Simulation summary

crystal, space group, case, theory, remark, result
a-InGaZnO₄ with 6.9 OH/nm², -, "reaction O-HfCl3* + H2O → O-HfCl2(OH)* + HCl (co-reactant's ligand exchange; following O-H* + HfCl4 → O-HfCl3* + HCl; the grafted Hf is bonded to one O and one OH of the surface), periodic surface cell, 1.16 nm²", HSE06-D3(BJ)//r2SCAN+rVV10, not checked against measurements; one patch of a glass that a learned potential made; other bonds change too; the reference surface relaxed to a lower form, "reactant adsorption energy (negative if bound) -1.11 eV; energy of reaction between isolated reactants and isolated products 0.43 eV; E_rxn with the gaseous product still adsorbed, relative to the separated reactants -0.21 eV; desorption energy of the gas-phase product 0.64 eV"
GaS monolayer on a polar single-layer CuGaP₂Se₆ substrate, -, "√3×√3-on-1×1 heterostructure, rotation angle θ = 30°, misfit strain in the polar layer, which is polarized away from the GaS on its Cu-free side", optB86b-vdW, "not checked against measurements; the polarity is only the starting one, as the polar layer doesn't keep both", V(top vacuum) − V(bottom vacuum) -0.060 V
"rearranged form of amorphous Al2O3 with F, then modified (O replaced by 2 F: 5.4 per nm²)", -, "recoil ejection of AlF from the surface, outward-normal kick to the whole AlF group incl. shared ligands, 1 Al-O, 3 Al-F and 1 F-Al bonds to the surface, Al 2.14 Å below the highest atom, 1.11 nm² cell, 0 K, one trajectory, 13.33 eV recoil, departing fragment = kicked atoms plus ligands that stayed on them, minus any that broke away", r2SCAN molecular dynamics, a learned potential made the glass, greatest force pulling the departing fragment back 5.74 eV/Å; elevation gain of the outgoing fragment where the pull-back force peaks 0.53 Å
zinc blende Al₀.₇₅Sc₀.₂₅N co-doped with 4.17% Zn and 4.17% Hf on the cation sites, -, "fully relaxed Al₃₂Sc₁₂Hf₂Zn₂N₄₈ supercell, one special quasi-random structure", HSE06 on r2SCAN+rVV10 geometries, not checked against measurements, "E_VBM − E_VBM(wurtzite), aligned at the anions 0.15 eV; conduction-band offset relative to the wurtzite phase, aligned at the anions -0.56 eV"
aqueous HF plus H₃O⁺ etching step breaking the Si-O bond of Si(OH)₃-OSi(CH₃)₃ (silylated oxide or low-k film cluster model), -, "extra explicit H2O: 3, etchant: 1 mol/L, preassociated, mechanism: associative", LC-ωPBE-D3(BJ)/SMD//B3LYP-D4, this method missed its lab check, Δ‡G at 25 °C (greatest increase from the reactants or any preceding local minimum) 67.8 kJ mol⁻¹; lg(k/s⁻¹) per bond from Eyring theory at 25 °C and c(preassociated etchant) = 1 mol/L 0.9
the Mo adatom on Si-terminated C11b MoSi2(112), -, top atoms shifted to the lowest form found in the cut's own cell, r2SCAN + transition-state theory with r2SCAN vibrations, this method missed its lab check on pure metals' adatoms; a lower path may exist; may depend on the cell's size; uses lower magnetic states in which it wasn't relaxed; this form of the face wouldn't be stable in equilibrium; may not be converged with the cell's size, "log10 of the mass-transfer surface diffusivity δs·Ds in cm^3/s along [111̄] at 100 °C, stoichiometric composition -59.3; log10 of the mass-transfer surface diffusivity δs·Ds in cm^3/s along [111̄] at 300 °C, stoichiometric composition -41.5; log10 of the mass-transfer surface diffusivity δs·Ds in cm^3/s along [111̄] at 400 °C, stoichiometric composition -36.5"
otherwise H-covered InN(0001), -, "reaction H2(g) + Cl* → H* + HCl(g) (exchange with a surface group; the molecule's H atom bonds to the surface group's Cl atom, and the rest of the molecule stays on the surface) at a surface In atom, H on three top atoms in four, a neighbouring In bears H, 1.30 nm² cell", r2SCAN+rVV10, not checked against measurements; no saddle was found, Ea from the adsorbed state 1.58 eV
"bare, unpassivated (110) InP", -, "surface P atom (bonded to H and 3 In; 0.3 Å below the adsorbate-free surface's top heavy atom) beside the adsorbed product of the step N2H4 → NHNH2* + H* (N2H4 dissociates at a bond to H), surface coverage 0.68 nm⁻²", r2SCAN+rVV10, the product may have lower forms, d(P–H) 1.42 Å; minimum P–In bond length 2.57 Å; maximum P–In bond length 2.70 Å
monoclinic HfO2(010) between Mo(110) electrodes, -, added O atom (bonded to 2 Hf at 2.10 to 2.29 Å and 3 Mo at 2.19 to 2.27 Å; 1.5 Å outside the electrode's outer plane) at interstitial O (1.5 Å outside the electrode's outer plane) in a stack, PBEsol ΔSCF on r2SCAN geometries, atoms' shifts narrowly missed their lab check; one small model of the interface; the shift's zero is unsure by a few tenths of an eV, "O 1s core-level shift relative to the mean binding energy 3 to 5.5 Å from the metal in defect-free monoclinic HfO₂(010) 0.37 eV; O 1s ΔBE, initial-state part (ref. mean line 3–5.5 Å from the metal in defect-free m-HfO₂(010)) 0.99 eV; O 1s ΔBE, final-state part (ref. mean line 3–5.5 Å from the metal in defect-free m-HfO₂(010)) -0.62 eV"
ordered Mg₀.₇₅Cd₀.₂₅Te, "P4̄3m, #215", "point defect Pᵢ, chemically ordered alloy, elemental reservoirs (Δμi = 0 for all species)", HSE06, a lower state may be missing; not checked against measurements, formation energy for EF in the middle of the band gap 2.63 eV; most stable charge state with the Fermi level at midgap -1 e; energy of formation for net charge +1 with the electron chemical potential at the VBM 1.42 eV; energy of formation for net charge 0 with the electron chemical potential at the VBM 2.70 eV; energy of formation for net charge -1 with the electron chemical potential at the VBM 4.01 eV
4H-SiC, "P6₃mc, #186", "Vac_C–Hᵢ, k configuration on the C sublattice, M(q = 0) = 1 μ_B, M(q = -1) = 0 μ_B", DD-r2SCAN + one-dimensional multiphonon theory with HSE06 coupling, "such values missed their lab check badly, and real capture can be far faster", "direct multiphonon electron capture cross-section at 300 K, charge state 0 8.4e-16 cm²"
"thermal IrAl ALD (starting surface: Al/Ir-terminated IrAl(110), precursor order: Ir(CH₂CHCH₂)₃, AlH₃(N(CH₃)₃))", -, "doses: 10 Pa for 2 s then 100 Pa for 10 s, with 5 s purges", a mean-field microkinetic model on rev-vdW-DF2 (worse than guessing on published processes), "this model missed its lab check; the model has no sink for the precursor's carbon, so any that stays limits growth; the cycles deposit an excess of the co-reactant's metal; the co-reactant alone keeps depositing its own metal", net growth per cycle (GPC) of Al at 100 °C 2.0 atoms/nm²; net growth per cycle (GPC) of Ir at 100 °C 0.00 atoms/nm²
amorphous In-Ga-Zn-O (In:Ga:Zn = 1:3:6), -, "O atom (of a hydroxyl; neighbours Zn at 2.05 Å (which has 4 O), Zn at 2.06 Å (4 O), Zn at 2.09 Å (4 O); H at 1.005 Å; 1.0 Å from the defect) at interstitial H (charge +1; as a hydroxyl; nearest metals Zn at 2.3 Å, Zn at 2.4 Å, Zn at 2.8 Å, Zn at 2.9 Å and In at 2.9 Å)", HSE06 on r2SCAN geometries, such values missed their lab check; a learned potential made the glass, ¹⁷O NMR quadrupolar coupling parameter C_Q 4.91 MHz; quadrupolar asymmetry parameter ηQ 0.75
"SiMe4 adsorbed on fluorinated rutile TiO2(110), with 5.2 terminal F and 5.2 bridging F per nm²", -, "undissociated, 0.87 molecules/nm²", r2SCAN+rVV10, "not checked against measurements; depends on the slab's thickness; the surface is metastable, as it has a lower form", adsorption energy (negative if bound) -0.36 eV
amorphous In-Ga-O with In:Ga = 1:1, -, "In atom (bonded to 5 O; 2.46 Å from the defect) at interstitial H (charge -1; as H on metal; nearest metals In at 1.8 Å, In at 2.2 Å, In at 2.5 Å, Ga at 3.0 Å and Ga at 3.2 Å)", r²SCAN, "not checked against measurements; a learned potential made the glass; usually not the lowest form at this charge; without the cell's charged background, about 0.2 eV higher per unit of positive charge; with the core hole its sign may differ", In 1s BE shift (initial state only) vs. mean In BE of the defect-free film -0.02 eV; initial-state In 1s core-level binding energy shift relative to the same atom in the defect-free structure -0.07 eV
amorphous In-Ga-Zn oxide (In:Ga:Zn = 5:1:3), -, "O atom (bonded to 2 In and 2 Zn; 3.85 Å from the defect) at an O vacancy holding two H (charge +2; as one H on metal and a hydroxyl; the missing O was bonded to 2 In and 2 Zn; nearest metals In at 1.9 Å, Zn at 2.1 Å, Zn at 2.2 Å, In at 2.6 Å and Zn at 3.7 Å)", HSE06 on r2SCAN geometries, such values missed their lab check; a learned potential made the glass, ¹⁷O NMR quadrupolar coupling parameter C_Q -2.13 MHz